First-principles data

| Formula | Symmetry | Case | Method | Remark | Result |
|---|---|---|---|---|---|
| MgCdZnO$_3$ | Cm | under biaxial strain of +3% in the (001) plane | PBE | - | distance from zinc to the furthest atom in its first coordination sphere 2.074 Å; (001) out-of-plane strain -3.298 % |
| CsNbO$_3$ | Amm2 | - | PBE | without LO-TO splitting | ω$_{max}$(Γ) 851 cm^-1 |